Computed values

Calculations on K2MgI2Br2 (C2/m, monoclinic) with r2SCAN+rVV10 yield a formation energy per atom of -1.64 eV atom⁻¹.
With r2SCAN+U, we obtain for K2FeP2O6 (C2/m, monoclinic) a formation energy per atom of -2.29 eV atom⁻¹.